First-principles data

1. zinc(II) oxide, S_O–N_O, charge 0, spin 1/2, about Cs symmetry, nucleus: Zn with 1 N at 1.97 Å and 3 O at 2.00 Å, 1.97 Å from the atom with the most spin: DD-PBE0 on HSE06 geometries (remark: the isotropic part lacks core polarization) isotropic part of the zinc-67 hyperfine coupling -15.2 MHz, ⁶⁷Zn dipolar hyperfine coupling T (A∥ = a_iso + 2T) 2.71 MHz
2. amorphous indium-zinc oxide (5:1 In:Zn), In atom (bonded to 6 O at 2.14 to 2.28 Å), quenched, defect-free, sample ID 5: r2SCAN with semicore states (remark: such values missed their lab check, which had only other elements; a learned potential made the glass) QCC C_Q for In-115 140 MHz